Simulation summary

According to r2SCAN+rVV10//rev-vdW-DF2, the reaction CH2CH* → CH2C* + H* on Ru(0001) (remark: not checked against measurements) has a reaction energy E_rxn, non-interacting separate adsorbates of -0.57 eV.

According to RPBE//rev-vdW-DF2, CH3C(CH)N(a) → CH3C(C)N(a) + H(a) on the Mo(321) facet (remark: not checked against measurements) has a reaction energy E_rxn, non-interacting separate adsorbates of -0.37 eV.